DFT results

Calculations on MoO2Cl2 adsorbed on a full inhibitor layer of butanethiol (bound by BuSH + OH* → C4H9S* + H2O; 3.0 per nm²) on hydroxylated m-ZrO2(-111) with 4.5 bridging OH/nm² (1.33 nm² cell) with HSE06-D3(BJ)//r2SCAN+rVV10 (remark: not checked against measurements) yield an E_ads of the molecule (negative = bound) of -2.33 eV.

With r2SCAN+rVV10, we obtain for MoO2Cl2 adsorbed on a full inhibitor layer of (dimethylamino)dimethyl(3,3,3-trifluoropropyl)silane (bound by SiMe2(C2H4CF3)(NMe2) + H* → SiC5H10F3* + C2H7N; 1.8 per nm²), less one molecule per cell, on amorphous Al2O3 film surface with an areal OH density of 7.2/nm² (1.11 nm² cell) (remark: not checked against measurements; one patch of a glass that a learned potential made; the slab has a lower form) an E_ads of the molecule (negative = bound) of -1.52 eV.

With optB88-vdW//r2SCAN+rVV10, we obtain for HfCl4 adsorbed on a full inhibitor layer of p-toluidine (bound by toluidine + OH* → C7H8N* + H2O; 4.2 per nm²), less one molecule per cell, on amorphous HfO2 film surface with an areal OH density of 6.7/nm² (1.19 nm² cell) (remark: not checked against measurements; includes a rearrangement of the surface; it binds more strongly between the inhibitors; one patch of a glass that a learned potential made) an E_ads of the molecule (negative = bound) of -0.72 eV.

With HSE06-D3(BJ)//r2SCAN+rVV10, we obtain for Si2H6 adsorbed on clean germanium (100) surface with p(2×2) ordering of buckled dimers (1.28 nm² cell) (remark: not checked against measurements) an E_ads of the molecule (negative = bound) of -0.74 eV.

Calculations on HCl adsorbed on a full inhibitor layer of acetic acid (bound by AcOH + OH* → C2H3O2* + H2O; 0.7 per nm²) on methylated amorphous SiO2 with 2.8 × 10¹⁴ Si-CH3/cm² and 1.4 × 10¹⁴ OH/cm² (SiOCH model) (1.45 nm² cell) with HSE06-D3(BJ)//r2SCAN+rVV10 (remark: r2SCAN+rVV10 missed its lab check on layers' densities and losses; one patch of a glass that a learned potential made; the slab may have a lower form) yield an E_ads of the molecule (negative = bound) of -0.39 eV.

Calculations on MoO2Cl2 adsorbed on a full inhibitor layer of (dimethylamino)trimethylsilane (bound by SiMe3(NMe2) → SiC5H14N* + ½ H2; 1.9 per nm²) on pristine cubic TaN(100), distorted (1.54 nm² cell) with r2SCAN+rVV10 (remark: not checked against measurements; its electronic state is in doubt; the ideal slab's distortion is peculiar to this cell) yield an E_ads of the molecule (negative = bound) of -5.90 eV.

Calculations on MoO2Cl2 adsorbed on a full inhibitor layer of p-toluidine (bound by toluidine → C7H8N* + ½ H2; 5.6 per nm²) on bare TiN(100) (1.78 nm² cell) with optB88-vdW//r2SCAN+rVV10 (remark: not checked against measurements) yield an E_ads of the molecule (negative = bound) of -0.59 eV.

With HSE06-D3(BJ)//r2SCAN+rVV10, we obtain for Mo(C6H6)2 adsorbed on wz-CoO(0001) with 5.7 bridging OH nm⁻², as a model of the native oxide on cobalt (1.40 nm² cell) (remark: not checked against measurements; a structure isn't fully relaxed) an E_ads of the molecule (negative = bound) of -0.78 eV.

With r2SCAN+rVV10, we obtain for tricarbonyl(trimethylenemethane)ruthenium adsorbed on pristine Rh(111) (0.99 nm² cell) (remark: r2SCAN+rVV10's magnetism here may be an artefact) an E_ads of the molecule (negative = bound) of -3.42 eV.

Calculations on tetrakis(dimethylamido)hafnium adsorbed on a full inhibitor layer of 1-hexene (bound by BuCHCH2 → C6H11* + ½ H2; 3.4 per nm²), less one molecule per cell, on bare W(110) (1.48 nm² cell) with rev-vdW-DF2//r2SCAN+rVV10 (remark: not checked against measurements) yield an E_ads of the molecule (negative = bound) of -0.79 eV.

With optB88-vdW//r2SCAN+rVV10, we obtain for MoCl5 adsorbed on a full inhibitor layer of octylphosphonic acid (bound by OctPO3H2 → PC8H18O3* + ½ H2; 5.9 per nm²) on pristine Mo(110) (1.54 nm² cell) (remark: not checked against measurements; the adsorbed precursor is ionized, so this holds only at about one per cell) an E_ads of the molecule (negative = bound) of -1.25 eV.

With HSE06-D3(BJ)//r2SCAN+rVV10, we obtain for MoOCl4 adsorbed on Si(100)-(2×1), with one OH and one H on each dimer, and every OH on the same side of the row (1.18 nm² cell) (remark: not checked against measurements; an electron probably moves on adsorption; its electronic state is in doubt) an E_ads of the molecule (negative = bound) of -1.40 eV.

Calculations on tricarbonyl(trimethylenemethane)ruthenium adsorbed on a full inhibitor layer of (dimethylamino)trimethylsilane (bound by SiMe3(NMe2) → SiC5H14N* + H*; 2.7 per nm²), less one molecule per cell, on bare CoSi2(111) slab with a Si-Co-Si top trilayer (1.10 nm² cell) with rev-vdW-DF2//r2SCAN+rVV10 (remark: not checked against measurements) yield an E_ads of the molecule (negative = bound) of -0.65 eV.

With optB88-vdW//r2SCAN+rVV10, we obtain for tricarbonyl(trimethylenemethane)ruthenium adsorbed on a full inhibitor layer of (dimethylamino)trimethylsilane (bound by SiMe3(NMe2) → SiC4H12N* + CH3*; 1.1 per nm²) on bare WC(0001), W termination (0.88 nm² cell) (remark: not checked against measurements) an E_ads of the molecule (negative = bound) of -3.14 eV.

Calculations on H2 adsorbed on amorphous WO3 with 4.1 OH per nm² (a model of tungsten's native oxide), carrying the product of O-H* + Mo(NtBu)2(NMe2)2 → O-Mo(NtBu)2(NMe2)* + HNMe2 (1.46 nm² cell) with r2SCAN+rVV10 (remark: not checked against measurements; one patch of a glass that a learned potential made; the precursor's own reaction is doubtful) yield an E_ads of the molecule (negative = bound) of -0.11 eV.

With RPBE//r2SCAN+rVV10, we obtain for H2 adsorbed on a full inhibitor layer of N,N-dimethylaniline (bound by PhNMe2 → C8H10N* + ½ H2; 1.9 per nm²) on pristine Ru(0001) (1.57 nm² cell) (remark: r2SCAN+rVV10 missed its lab check on layers' densities and losses) an E_ads of the molecule (negative = bound) of 0.14 eV.

With r2SCAN+rVV10, we obtain for H2 adsorbed on amorphous Si3N4 with 4.3 NH2 and 4.3 NH per nm², carrying the product of CoCp(CO)2 → Co(C5H5)(CO)* + CO (1.16 nm² cell) (remark: not checked against measurements; one patch of a glass that a learned potential made; the precursor's own reaction is doubtful; the slab has a lower form) an E_ads of the molecule (negative = bound) of -0.11 eV.

With r2SCAN+rVV10, we obtain for hydridodimethylaluminium adsorbed on a full inhibitor layer of butanethiol (bound by BuSH → C4H9S* + ½ H2; 6.1 per nm²), less one molecule per cell, on pristine Cu(111) (1.48 nm² cell) (remark: not checked against measurements) an E_ads of the molecule (negative = bound) of -1.62 eV.

Calculations on tricarbonyl(trimethylenemethane)ruthenium adsorbed on a full inhibitor layer of aniline (bound by aniline → aniline*; 1.3 per nm²) on bare Ir(111) (1.59 nm² cell) with rev-vdW-DF2//r2SCAN+rVV10 (remark: not checked against measurements) yield an E_ads of the molecule (negative = bound) of -0.64 eV.

Calculations on MoCl5 adsorbed on a full inhibitor layer of (dimethylamino)trimethylsilane (bound by SiMe3(NMe2) → SiC5H14N* + ½ H2; 0.9 per nm²) on clean NiSi(010) facet (space group No. 62 in the Pnma setting, shortest lattice vector b) (1.13 nm² cell) with r2SCAN+rVV10 (remark: not checked against measurements; includes a rearrangement of the surface; the slab has a lower form) yield an E_ads of the molecule (negative = bound) of -4.07 eV.

Calculations on bis(ethylcyclopentadienyl)ruthenium adsorbed on a full inhibitor layer of acetic acid (bound by AcOH + OH* → C2H3O2* + H2O; 3.8 per nm²), less one molecule per cell, on model ruthenium native oxide, disordered RuO2 on Ru(0001), OH density 3.8 per nm² (1.57 nm² cell) with r2SCAN+rVV10 (remark: not checked against measurements; a better pose may have been missed; one patch of a glass that a learned potential made; the reference layer relaxed to a lower form) yield an E_ads of the molecule (negative = bound) of -0.99 eV.

With r2SCAN+rVV10, we obtain for MoO2Cl2 adsorbed on Si0.5Ge0.5(100)-(2×1), with one H on each dimer atom (1.22 nm² cell) (remark: not checked against measurements; one random arrangement of the alloy) an E_ads of the molecule (negative = bound) of -0.46 eV.

Calculations on tetrakis(dimethylamido)hafnium adsorbed on a full inhibitor layer of butanethiol (bound by BuSH + OH* → C4H9S* + H2O; 4.1 per nm²) on amorphous MoO3 with 4.1 OH/nm² (model of the native oxide on Mo) (1.46 nm² cell) with rev-vdW-DF2//r2SCAN+rVV10 (remark: not checked against measurements; one patch of a glass that a learned potential made) yield an E_ads of the molecule (negative = bound) of -0.83 eV.